{"compound": "amorphous Ga-Zn-O with Ga:Zn = 1:5", "system": "O atom (bonded to 1 Ga and 3 Zn; 3.88 Å from the defect) at interstitial H (charge -1; as a hydroxyl; nearest metals Zn at 2.3 Å, Zn at 2.4 Å, Zn at 2.5 Å, Ga at 2.5 Å and Zn at 2.7 Å)", "method": "HSE06 on r2SCAN geometries", "remark": "such values missed their lab check; a learned potential made the glass; metals trap two of the electrons, and in HSE06 such forms are almost never as stable as charge +1; includes a lasting rearrangement of the glass", "C_Q (e²qQ/h) of ¹⁷O [MHz]": -1.58}
{"compound": "bare Ge(100), with buckled dimers (p(2×2))", "system": "surface Ge atom (bonded to 3 Ge, and to N of the adsorbate; 0.3 Å below the adsorbate-free surface's top heavy atom) beside the adsorbed product of the step SiH3(NiPr2) → SiH3* + NiPr2*, coverage 0.78 per nm²", "method": "HSE06 ΔSCF on r2SCAN+rVV10 geometries", "remark": "its lab check passed, but had no case like this; a 3p hole stands in for the 3d one; the product may have lower forms", "Ge 3d5/2 core ionization energy (relative to the vacuum level of the surface with no adsorbate, calibrated using one experimental peak) [eV]": 34.27, "XPS chemical shift of Ge 3d5/2 from the substrate component [eV]": 0.45}
{"compound": "intermetallic OsAl", "space_group": "Pm3̄m", "system": "free-standing 0.57 nm diameter [111] nanowire, Al₅Os₅ per period, 10 atoms in total", "method": "r²SCAN", "remark": "partly reconstructed from the ideal cut; magnetic here, unlike the bulk, perhaps spuriously; functionals differ widely on its moments", "max. site magnetic moment [μ_B]": 0.45, "min. on-site moment μ_min (negative if antiparallel to μ_max) [μ_B]": -0.22, "Σμ_i over all atoms in the 10-atom cell [μ_B]": 0.85}
{"compound": "HfO₂:Ba,Mo (3.12 and 3.12 cat%, respectively) in the monoclinic P21/c phase", "system": "fully relaxed Hf₃₀BaMoO₆₄ supercell, one special quasi-random structure", "method": "r2SCAN+rVV10", "effective coordination number around Ba": 6.6, "average bond length lav of Ba [angstrom]": 2.470, "effective coordination number around Hf": 6.7, "average bond length lav of Hf [angstrom]": 2.127, "effective coordination number around Mo": 6.0, "average bond length lav of Mo [angstrom]": 1.964}
{"compound": "calcium fluoride (CaF₂)", "space_group": "Fm3̄m", "system": "Pdᵢ", "method": "r²SCAN", "remark": "this charge state isn't settled", "nearest-neighbour Pd–F distance, charge state +3 [angstrom]": 2.18}
{"compound": "thermal ALD of TiN on N/Ti-terminated TiN(100) from Ti(CH3)2Cp2, then N2H4", "system": "doses: 10 Pa for 2 s then 100 Pa for 10 s, with 5 s purges", "method": "a mean-field microkinetic model on optB88-vdW//rev-vdW-DF2 (worse than guessing on published processes)", "remark": "this model missed its lab check; the model lacks some of a nitride's states, so a lack of growth may be false; the model has no sink for the precursor's carbon, so any that stays limits growth; self-limited growth", "net N deposition per ALD cycle at 400 °C [atoms/nm²]": 1.5, "net Ti deposition per ALD cycle at 400 °C [atoms/nm²]": 1.5}
{"compound": "gas-phase abstraction pathway from ScBr₃ + GeH₃ to ScBr₂ + GeH₃Br", "method": "CCSD(T)//ωB97X-D3(BJ)", "remark": "the same calculation in ωB97M-V missed its lab check on activation energies; the saddle lies below the separated products; a lower saddle may exist; its basis overbinds saddles with such heavy atoms, so the barrier is probably too low", "doublet TS enthalpy relative to isolated reactants (T = 298 K) [kJ mol⁻¹]": 2.9}
{"compound": "clean Si(001)-(2×1) with a subsurface As atom under the reaction site", "system": "reaction SiH2Cl2(g) → SiHCl2* + H* (dissociative adsorption) at the two atoms of one dimer (bare Si and bare Si), slab model with a 2.36 nm² lateral cell", "method": "transition-state theory on rev-vdW-DF2//r2SCAN+rVV10", "remark": "r2SCAN+rVV10 missed its lab check on barriers", "log10 of the surface reaction rate constant in s⁻¹, starting from the adsorbed state, at 400 °C": 9.1, "log10 of the surface reaction rate constant in s⁻¹, starting from the adsorbed state, at 600 °C": 9.7}
{"compound": "(1̄11)-oriented monoclinic ZrO₂ after surface hydroxylation (4.5 × 10¹⁴ OH/cm² in bridging sites)", "system": "C atom (bonded to 3 H and N; C-N 1.42 Å) of intact adsorbed Ta(NMe2)5, coverage 0.75 × 10¹⁴ cm⁻²", "method": "r2SCAN on r2SCAN+rVV10 geometries", "remark": "at best metastable, as a reacted form is lower; a bond of the surface opens", "initial-state Bader charge of C (no core hole) [e]": 0.38, "final-state partial charge on C from Bader analysis, including the charge of the core hole [e]": -0.73, "Bader electrons gained by the adsorbate upon core-hole creation (overestimates the charge transfer)": 0.10}
{"compound": "surface reaction HCHO* → CH₂* + O* over Rh(111) in the presence of 1.9 adsorbed acac groups per nm²", "system": "1.57 nm² cell, acac: acetylacetonate", "method": "RPBE//rev-vdW-DF2", "remark": "any barrier to entering the layer is left out", "ETS − E(gas-phase reactant) [eV]": 0.94}
{"compound": "fluorinated m-HfO₂ (001) with bridging F at 7.6 per nm²", "system": "recoil ejection of O from the surface, PKA: O, 2 O-Hf bonds to the surface, depth 0.21 Å below the highest atom, polar angle 50° from the outward normal, random unblocked azimuth, 1.06 nm² cell, 0 K", "method": "r2SCAN molecular dynamics", "remark": "not checked against measurements", "outward kinetic energy of escaped oxygen (estimated, 16.74 eV recoil) [eV]": 0.23, "outward kinetic energy of escaped oxygen (estimated, 18.97 eV recoil) [eV]": 1.04, "outward kinetic energy of escaped oxygen (estimated, 21.79 eV recoil) [eV]": 2.15}
{"compound": "isolated h-BN monolayer", "system": "one impact of a neutral 25 eV F atom, incident along the normal, aimed at a point 0.1 Å from the highest B atom, on a line that passes 0.10 Å from B at the top and 1.38 Å from N at the top, slab at 0 K", "method": "r2SCAN molecular dynamics", "remark": "an atom too slow to escape was removed all the same; one trajectory, not a mean", "final kinetic energy of the remaining atoms after 595 fs [eV]": 7.16, "increase in potential energy at the end of the 595 fs run [eV]": 8.31, "cumulative energy removed by heat-bath damping at the end of the run (t = 595 fs) [eV]": 9.59}
{"compound": "product complex of the gas-phase protolysis Ru(C2H5)Cp(CO)2 + CH3SH → Ru(C2H5)(CH3S)(CO)2 + CpH", "system": "multiplicity = 1", "method": "r2SCAN-D4//ωB97X-D3(BJ)", "remark": "not checked against measurements", "ΔH(298 K) relative to separated reactants [kJ mol⁻¹]": 52.4}
{"compound": "C on Se's site beside C on Se's site in the same plane in free-standing monolayer 2H-WSe₂", "method": "r2SCAN+rVV10", "charge state with the lowest formation energy at midgap EF [e]": 0.00}
{"compound": "Al2 As1 Sb1", "space_group": "P4̄m2", "system": "Pd_Al, alloy with ordered site occupancies", "method": "DD-RSH-CAM", "luminescence band width at 300 K for capture of a hole by the defect with charge -1 [eV]": 0.26}
{"compound": "single lead atom on the (0001) face of ruthenium", "method": "r2SCAN+rVV10", "minimum adatom–Ru distance in the ground-state adsorption geometry [angstrom]": 2.81, "adsorption height at the most stable site, measured from the clean surface's topmost atom [angstrom]": 2.30, "Bader charge in the most favourable adsorption site [e]": 0.37, "absolute Hirshfeld spin moment of the adatom at its most stable site [μ_B]": 0.00}
{"compound": "Al(CH₃)Br(ads) → Al(CH₃)(ads) + Br(ads) on Al-terminated D023-ZrAl₃(110)", "method": "harmonic transition-state theory on rev-vdW-DF2", "remark": "this method missed its lab check on barriers", "log10 kf(200 °C) in s⁻¹": 11.8, "log10 kf(300 °C) in s⁻¹": 11.9, "log10 kf(400 °C) in s⁻¹": 12.0, "log10 of the reverse reaction rate per site in s⁻¹ at unit coverages and 300 °C": 10.9}
{"compound": "protonolysis reaction Si(CH₃)₄(g) + N₂H₄(g) → Si(CH₃)₃(NHNH₂)(g) + CH₄(g)", "method": "transition-state theory with Eckart tunneling on ωB97M-V//ωB97X-D3(BJ)", "remark": "this method missed its lab check on rates", "decadic logarithm of the reaction rate constant in cm³ per molecule per second at 100 °C in the high-pressure limit": -43.0, "decadic logarithm of the reaction rate constant in cm³ per molecule per second at 200 °C in the high-pressure limit": -36.8, "decadic logarithm of the reaction rate constant in cm³ per molecule per second at 300 °C in the high-pressure limit": -32.7, "decadic logarithm of the reaction rate constant in cm³ per molecule per second at 400 °C in the high-pressure limit": -29.8}
{"compound": "gas-phase ligand exchange Cu(P(CH3)3)(acac) + SiH3N(CH3)2 → Cu(N(CH3)2)(P(CH3)3) + SiH3OC(CH3)(CHC(CH3)(O))", "system": "acac: acetylacetonate", "method": "transition-state theory with Eckart tunneling on ωB97M-V//ωB97X-D3(BJ)", "remark": "not checked against measurements; in ωB97M-V at 300 °C it's limited by the products' separation, so only an upper bound", "decadic logarithm of the reaction rate constant in cm³ per molecule per second at 100 °C in the high-pressure limit": -26.1, "decadic logarithm of the reaction rate constant in cm³ per molecule per second at 200 °C in the high-pressure limit": -22.5, "decadic logarithm of the reaction rate constant in cm³ per molecule per second at 300 °C in the high-pressure limit": -20.3, "decadic logarithm of the reaction rate constant in cm³ per molecule per second at 400 °C in the high-pressure limit": -19.3}
{"compound": "[Ba(H₂O)₉]²⁺ + C₅H₇O₂⁻ = [Ba(C₅H₇O₂)(H₂O)₇]⁺ + 2 H₂O (aqueous)", "system": "ligand, in any protonation state: acetylacetonate", "method": "PBE0-D3(BJ)/SMD//B3LYP-D4 with no outer waters", "remark": "the same calculation in ωB97M-V/SMD missed its lab check; the method's mean absolute error on like measurements is 10.0 log units", "common logarithm of the equilibrium binding constant at 25 °C": 5.3}
{"compound": "zinc-blende SiGe", "space_group": "F-43m", "system": "Pd on Si's site, an ordered alloy, charge +1, spin 1/2, about C3v symmetry", "method": "r2SCAN on HSE06 geometries", "remark": "sensitive to the k-mesh", "net unpaired spin on all germanium atoms combined [electrons]": 0.54, "net unpaired spin on all palladium atoms combined [electrons]": 0.19, "net unpaired spin on all silicon atoms combined [electrons]": 0.27}
{"compound": "4H-silicon carbide", "space_group": "P6₃mc", "system": "antisite Si on the C sublattice neighboring vanadium at the Si position, 4H polytype, charge -1, spin 1, on the quasi-cubic site of C and the quasi-cubic site of Si, about C3v symmetry, nucleus: Si with 4 C at 1.89 to 1.91 Å, 4.33 Å from the atom with the most spin", "method": "HSE", "remark": "the isotropic part lacks core polarization", "smallest-magnitude principal value of the ²⁹Si hyperfine tensor [MHz]": 1.96, "²⁹Si principal hyperfine coupling constant (intermediate in magnitude) [MHz]": 1.96, "largest-magnitude principal component of A(²⁹Si) [MHz]": 2.29}
{"compound": "argutite (germanium dioxide)", "system": "Os_Ge, charge 0, spin 1, about D2h symmetry, nucleus: O with 2 Ge at 1.88 Å and 1 Os at 1.95 Å, 1.95 Å from the atom with the most spin, mean of 2 alike", "method": "HSE", "a_iso(¹⁷O) [MHz]": 1.15, "¹⁷O anisotropic hfi parameter (A∥ − a)/2 [MHz]": -4.89, "oxygen-17 quadrupole coupling constant (QCC) [MHz]": 7.28, "asymmetry of the EFG tensor": 0.02, "integrated spin magnetization in the atom's Voronoi volume [electrons]": 0.094, "net p-electron spin within the atom's projector augmented-wave sphere [electrons]": 0.047}
{"compound": "additional Ca atom in phosphosilicate glass (PSG) containing one P atom for every eight Si atoms", "system": "q = 0, mean over supercells", "method": "DD-PBE0 on r2SCAN geometries", "remark": "not checked against measurements; the glass is a bond-switching model; a saddle is unconfirmed; a lower path may be missing", "migration barrier over 10 Å from the lowest-energy site [eV]": 2.84}